{"compound": "a-InGaZnO4 (cooling rate 270 K/ps)", "system": "O atom (bonded to 2 In and 1 Zn at 2.05 to 2.14 Å), defect-free, quenched sample 4", "method": "LAK on r²SCAN geometries", "remark": "such values missed their lab check; a learned potential made the glass", "quadrupole coupling C_Q of ¹⁷O [MHz]": 4.20}